Simulation summary

Compound, Space group, Theory, Remark, "E_mix (ref. Ga3Al2PAs4 and Ga3Al2PSb4, both Cm) [meV per atom]"
monoclinic ordered Ga0.6Al0.4P0.2Sb0.4As0.4, Cm, PBE+D3, doubtful: it includes the strain energy of another functional's geometry, 12.62